Calculated properties

| formula | symmetry | system | theory | remark | result | experiment |
|---|---|---|---|---|---|---|
| CrRu2In | R-3m | - | HSE06 | not the ground state | total magnetic moment per atom 0.12 μB/atom | - |
| SrCaYAgSe4 | P2/m | (001)-plane biaxial strain: -1.6% | MACE-MPA-0 (machine-learned potential) | - | V/N 26.3 Å3/atom | - |
| Pb2CdS2Se | Cm | +3% biaxial strain in the (001) plane | PBEsol | - | E(ε) − E(0) 10.15 meV atom⁻¹; average in-plane stress (tensile positive) 2.017 GPa | - |
| ordered AlP0.875As0.125 | F-43m | - | r2SCAN | - | directionally averaged hole effective mass (harmonic mean) 0.346 m₀ | - |
| ordered Ga0.25Al0.75P0.75Sb0.25 | Cm | [010] axis strained by -3%, remaining dimensions unchanged | r2SCAN | - | E(ε) − E(0) 9.514 meV atom⁻¹; axial stress under uniaxial loading (tensile positive) -4.631 GPa | - |
| HfPtPd2 | P4/mmm | - | MACE-MPA-0 (machine-learned potential) | without LO-TO splitting | highest optical phonon frequency at Γ 199 cm^-1 | - |
| ordered Sn0.2Si0.8C | I-4m2 | - | r2SCAN0 | - | computed Eg 2.83 eV | - |
| Sc4BiSb3Te4 | I4mm | on the lattice of Sc4BiSb3Se4 | OFR2 | - | mean density of states in a window of roughly ±0.4 eV centred on EF 0.394 states/eV per atom | - |
| RbAgSnCl6 | P312 | - | r2SCAN | - | V/N 32.1 Å3/atom | - |
| Cu3Al | I4/mmm | - | PET-OMAD-S (machine-learned potential) | - | Voigt–Reuss–Hill shear modulus 51.10 GPa; modulus of elasticity (Hill average) 136.3 GPa; energy relative to the Fm-3m phase -19.22 meV atom⁻¹; νH 0.333 | Cu3Al (bcc, Im-3m): Young's modulus 81.4 GPa (polycrystal, 873 K) |
| Cd2MnSe3 | P6_3mc | - | PBEsol | not the ground state | incompressibility 53 GPa | - |
| La2Cu2Zn | Immm | - | r2SCAN | - | V/N 21.8 Å3/atom | - |
| MgHfZnGa | Pmmm | - | HSE06 | - | computed Eg 0.00 eV | - |
| TiMo | Cmmm | - | PBEsol | - | polycrystalline transverse sound velocity 2.430 km/s; Debye temperature from elastic wave velocities 328.8 K | - |
| niobium dioxide | P6_3/mmc | - | SevenNet-0 (machine-learned potential) | doubtful: it includes the strain energy of another functional's geometry | formation energy per atom -2.18 eV atom⁻¹ | NbO2 (α, I41/a): formation enthalpy -796.22 kJ/mol (298 K) |
| CaLa3Cd4Si4 | C2/m | - | MACE-MPA-0 (machine-learned potential) | - | incompressibility 55 GPa | - |
| VZr2Se3S3 | P1 | - | r2SCAN | - | computed Eg 0.00 eV | - |
| PtAg3 | Pm-3m | - | vdW-DF2 | - | V/N 19.2 Å3/atom | - |
| ordered Ge0.5Si0.5O2 | Cmmm | - | LDA | - | V/N 8.3 Å3/atom | - |
| CaAgZn2 | R3m | - | PET-MAD-S 1.6 (machine-learned potential) | - | V/N 21.1 Å3/atom | - |
| Na3Tl2Br5 | C2/m | - | PET-MAD-S 1.6 (machine-learned potential) | - | formation energy per atom -1.55 eV atom⁻¹ | - |
| BiCuO2 | P6_3/mmc | - | LDA | doubtful: the gap is so narrow that the bands may be inverted | directionally averaged hole effective mass (harmonic mean) 1.472 m₀ | - |
| Hf2Mo | Cmcm | uniaxial strain ε = +2% along [010] | r2SCAN | - | min. optical phonon freq. at Γ (imag. as negative) 75.46 cm^-1 | - |
| LaYSn2 | Amm2 | - | r2SCAN | - | V/N 30.0 Å3/atom | - |